When La3AlO6 [Cmc21] is calculated with derived from first-order quasi-harmonic phonons in HSE06 (with r²SCAN's k-mesh correction), the mismatch between 17 × 10⁻⁶/K and the mean linear thermal expansion at 300 K by HSE06 is 7.11 10⁻⁶/K. We ran derived from first-order quasi-harmonic phonons in HSE06 (with r²SCAN's k-mesh correction) on YbBr2 [Pbcn, no. 60] and found that its mismatch between 17 × 10⁻⁶/K and the mean linear thermal expansion at 300 K by HSE06 is 1.17 10⁻⁶/K. When chalcopyrite AgAlTe2 is calculated with derived from first-order quasi-harmonic phonons in HSE06 (with r²SCAN's k-mesh correction), the mismatch between 17 × 10⁻⁶/K and the mean linear thermal expansion at 300 K by HSE06 is 8.32 10⁻⁶/K. We ran derived from first-order quasi-harmonic phonons in HSE06 (with r²SCAN's k-mesh correction) on MgZrO3 [R-3, no. 148] and found that its mismatch between 17 × 10⁻⁶/K and the mean linear thermal expansion at 300 K by HSE06 is 8.32 10⁻⁶/K.